Within r²SCAN+rVV10, SiH3Cl adsorbed on clean p(2×2)-reconstructed Si(100) surface with asymmetric dimers (in-plane cell area 1.18 nm²) is found to have a closest Cl···Si contact, Cl of the molecule to Si of the surface of 2.62 Å.

HfCl4 adsorbed on bare NiSi(010), in the setting Pnma, whose b is the shortest axis (1.13 nm² cell) was studied in r²SCAN+rVV10 (remark: includes a rearrangement of the surface; the slab has a lower form), where its closest Cl···Si contact, Cl of the molecule to Si of the surface equals 2.19 Å, its closest Hf···Si contact, Hf of the molecule to Si of the surface equals 2.78 Å, its closest Cl···Ni contact, Cl of the molecule to Ni of the surface equals 2.28 Å, its maximum adsorption-induced Hf–Cl bond stretching in the molecule equals 15 % and its Q_Bader(adsorbate) equals -0.44 e.